CaMg₃O₄ in Pmmm, holes by HSE06+SOC -> 900 K Seebeck coefficient when doped to 1e+18 carriers per cubic centimeter 805 μV K⁻¹, 900 K Seebeck coefficient when doped to 1e+19 carriers per cubic centimeter 607 μV K⁻¹, 900 K Seebeck coefficient when doped to 1e+20 carriers per cubic centimeter 410 μV K⁻¹, 900 K Seebeck coefficient when doped to 1e+21 carriers per cubic centimeter 225 μV K⁻¹